First-principles data

PBEsol ΔSCF on HSE06 geometries run on (001)Si/SiO2 structure, Si atom (bonded to 3 Si at 2.31 to 2.34 Å and 1 In at 2.52 Å; bonded to the added In; 5.2 Å into the Si from the interface) at In on Si's site with added H (charge 0; 3.2 Å into the Si from the interface) in a stack (remark: atoms' shifts narrowly missed their lab check; one small model of the interface; the frozen core made Si's shifts 12% too large in test molecules) finished: Si 2p core-level shift relative to the same atom in the defect-free structure = -0.34 eV, Si 2p initial-state shift referenced to the same atom without the defect = -0.28 eV, final-state contribution to the Si 2p core-level shift relative to the same atom without the defect = -0.06 eV
r2SCAN ΔSCF on HSE06 geometries run on SiO2 on 4H-SiC(1-100), Si atom (bonded to 4 C at 1.84 to 1.93 Å; 2.1 Å from the defect's centre; 1.1 Å into the 4H-SiC from the interface) at interstitial H (charge -1; 1.7 Å into the 4H-SiC from the interface) in a stack (remark: atoms' shifts narrowly missed their lab check; one small model of the interface; the frozen core made Si's shifts 12% too large in test molecules) finished: ΔBE(Si 2p) vs. the interior average of defect-free 4H-SiC = -0.49 eV